amorphous SiO2 with 4.1 OH per nm², band of the Si-O stretch of OH bonded to Hf and Si (one mode per cell) at the reacting site after the step O-H* + (O)2Hf(NEtMe)2* → (O)3Hf(NEtMe)* + HNEtMe (earlier: Hf(NEtMe)4 binds at O-H and loses NEtMe as HNEtMe, then the grafted group loses NEtMe as HNEtMe to another O-H), 1.5 nm² cell
functional: PBEsol
remark: not checked against measurements; one small patch, and a learned potential made the glass; the product may have lower forms
surface-normal component of the infrared intensity per cell: 11 km/mol